Crystal	Symmetry	Theory	Shear modulus G [GPa]	Modulus of elasticity [GPa]	experiment
TiNiPd2	P63/mmc, hexagonal	r²SCAN	88	231	-
CuNi2(PO4)2	P21/c, monoclinic	r2SCAN+U+rVV10	58	147	-
Rb2Rh2Cu4P5	I4/mmm, tetragonal	r²SCAN	33	83	-
K2SiTeO6	R3, rhombohedral	r2SCAN+rVV10	51	130	-
ThTeS	Pnma	r²SCAN	40	105	-
Sc4Zr5C6N2HF	R3m	r²SCAN	132	319	-
XA-type Fe2CoSi	-	r²SCAN	111	285	-
MgTaN2	I41/amd	r2SCAN+rVV10	196	473	-
NaGdCd10O8S4	P1, triclinic	r²SCAN	18	50	-
MnNi2InN	P-3m1, trigonal	r²SCAN	68	180	-
Ga3Al4Sb7	Imm2, orthorhombic	r²SCAN	34	84	-
KLa3GeTe3	I4132, cubic	r2SCAN+rVV10	26	65	-
Zr9Ta3Pd32Al14	Cmm2, orthorhombic	r²SCAN	65	174	-
Cu3WSbSe3	R3m, rhombohedral	r²SCAN	25	63	-
MgCu	P63/mmc	r²SCAN	32	85	-
inverse perovskite Sr3GeO	Pnma, orthorhombic	r2SCAN+rVV10	37	89	-
Rh (metallic rhodium)	P63/mmc, hexagonal	r²SCAN	148	377	Rh (Fm-3m): shear modulus = 150 GPa (298 K), Young's modulus = 379 GPa (293 K, low reliability)
Sr6Mn2TiGe3O18	P3m1	r²SCAN	130	318	-
NiPd3Cu2In2	C2/m, monoclinic	r²SCAN	62	165	-
Na2CdSiSe4	Pc, monoclinic	r²SCAN	9	24	-
CoPt	P4/nmm, tetragonal	r²SCAN	92	245	CoPt (phase not stated): Young's modulus = 196.13 GPa (tempered after quenching, partly ordered)
Li5IrSn2	P-4m2, tetragonal	r²SCAN	31	76	-
Cs2BaSiO4	C2/m, monoclinic	r²SCAN	16	43	-
In2Al2SbAs3	C2, monoclinic	r2SCAN+rVV10	33	85	-
Cs2Ir2P2Cl	I4/mmm, tetragonal	r2SCAN+rVV10	37	90	-
RbMo26Bi4	P4/mmm, tetragonal	r²SCAN	54	138	-
beta-zirconium monosilicide	-	r²SCAN	99	243	-
YHf2ZrN5	Cmcm, orthorhombic	r²SCAN	128	320	-
MnCo2Ni2Al5	R-3m, rhombohedral	r²SCAN	87	221	-
In2Se2S	R3m, rhombohedral	r2SCAN+rVV10	16	42	-
CoW31N48	Cm	r²SCAN	190	463	-
Mn2AgAl	P4/mmm, tetragonal	r²SCAN	60	148	-